According to the learned potential PET-MAD, at its own relaxed structure and not DFT's, cubic HgReO3 in F-43m has a volume in a learned potential, at its own relaxed structure of 14.03 Å³ per atom, a formation energy in a learned potential, at its own relaxed structures of -1.244 eV per atom and an energy above rivals in a learned potential, at its own relaxed structures of 163 meV per atom. According to the learned potential PET-MAD, at its own relaxed structure and not DFT's, W2Si in Fddd has a volume in a learned potential, at its own relaxed structure of 14.38 Å³ per atom, a formation energy in a learned potential, at its own relaxed structures of -0.137 eV per atom and an energy above rivals in a learned potential, at its own relaxed structures of 18 meV per atom. At the the learned potential PET-MAD, at its own relaxed structure and not DFT's level, trigonal B6Sb in P-3m1 shows a volume in a learned potential, at its own relaxed structure of 12.00 Å³ per atom, a formation energy in a learned potential, at its own relaxed structures of 0.130 eV per atom and an energy above rivals in a learned potential, at its own relaxed structures of 157 meV per atom.